Cd6MgS7 in R3m by PET-MAD-S 1.6 (machine-learned potential) -> cell volume per atom 25 Å³/atom
Hf2ZrPb3 in Cmmm by HSE -> wavenumber of the lowest-lying optical phonon at the Brillouin zone centre (negative if imaginary) 55.27 cm⁻¹
Ti3Mo5 in C2 by HSE -> cell volume per atom 16 Å³/atom
laitakarite (Bi4Se3) in R-3m, uniaxial [1-100] strain of -3% by r²SCAN+D3(BJ) -> a 4.184 Å, c lattice constant 41.44 Å, calculated density 8.346 g/cm^3, nearest-neighbor distance averaged over all atoms 2.929 Å, shortest bond length from Se to its first coordination sphere 2.861 Å, largest Se–ligand distance in the first coordination shell 3.082 Å; vs experimental value: unstrained Bi4Se3 (R-3m): a = 4.27, c = 39.9 Å (single crystal)